Y4In3GaAl8 (space group I4/mmm, #139)
functional: GGA-PBEsol
mean atomic volume: 20.0 Å3/atom

D0c Pt3Al, point defect Sb_Pt (site 1 of 2), on 1 of 24 sublattice sites
functional: PET-OMat-S (machine-learned potential)
ΔE_sub: 0.61 eV